At the r2SCAN+D3(BJ) level, monoclinic VHfSe3Te [Pm, monoclinic] shows a density of states within about 0.2 eV of the Fermi level of 0.384 states/eV per atom and a largest spin moment on one atom of 1.590 μB. At the r²SCAN level, rhombohedral SnS2 [R-3m, rhombohedral] (at 4 GPa) shows a hole mass (harmonic mean over directions) of 0.615 m_e. According to HSE, Cs2AlInC4O12 [P-1] has a formation energy of -1.84 eV per atom. At the GGA-PBEsol level, orthorhombic ordered Sn0.1Si0.4Ge0.5 [Imm2, orthorhombic] (+2.25% shear, axes [100] and [001]) shows an energy relative to the unstrained cell of 2.190 meV/atom and a shear stress of 1.374 GPa.